Computed values

CoPTe (space group Pmn21, no. 31), neutral phosphorus vacancy, calculated in a cell of 24 atoms | r²SCAN | mean outward shift of the defect site's first shell of neighbours: 0.035 Å | largest shift of a host atom: 0.321 Å
TlLa2NaTe4 (space group P2/m, no. 10), neutral thallium vacancy, calculated in a cell of 32 atoms | optB88-vdW | theoretical widest gap near the Fermi level: 1.213 eV | theoretical gap between filled and empty levels: 0.000 eV
iron trigallide (FeGa3) (space group P42/mnm, no. 136), tantalum-on-iron substitution, sublattice concentration 1/8 | optB88-vdW (remark: doubtful: the moment doesn't fit the electron count, so bands are partly filled on this k-mesh) | theoretical gap between filled and empty levels: 0.000 eV
CuAuLa2, (110)-oriented film, thickness: approx. 8 Å, indexing: ordered cell | r²SCAN | work function: 2.9 eV